{"formula": "bare Cu(111) versus α-cristobalite SiO2(101) with 4.9 Si-H per nm²", "case": "initial uptake of (cyclopentadienyl)tris(dimethylamido)hafnium with no inhibitor, gas-phase precursor at a pressure of 10 Pa", "xc": "transition-state theory on optB88-vdW//r²SCAN+rVV10 (no better than guessing on published processes)", "remark": "r2SCAN+rVV10 missed its lab check on sticking probabilities; first steps on ideal surfaces, not a film's selectivity; the limits are for a further step that takes 1 s or no time; this approach missed its lab check on selectivity; uptake on Cu(111) may be too high; uptake on H-terminated cristobalite may be too low", "lower limit of log10 of the uptake rate on Cu(111) over that on H-terminated cristobalite (150 °C)": 9.7, "lower limit of log10 of the uptake rate on Cu(111) over that on H-terminated cristobalite (250 °C)": 8.8, "lower limit of log10 of the uptake rate on Cu(111) over that on H-terminated cristobalite (350 °C)": 7.7, "upper limit of log10 of the uptake rate on Cu(111) over that on H-terminated cristobalite (150 °C)": 33.1, "upper limit of log10 of the uptake rate on Cu(111) over that on H-terminated cristobalite (250 °C)": 27.7, "upper limit of log10 of the uptake rate on Cu(111) over that on H-terminated cristobalite (350 °C)": 23.6}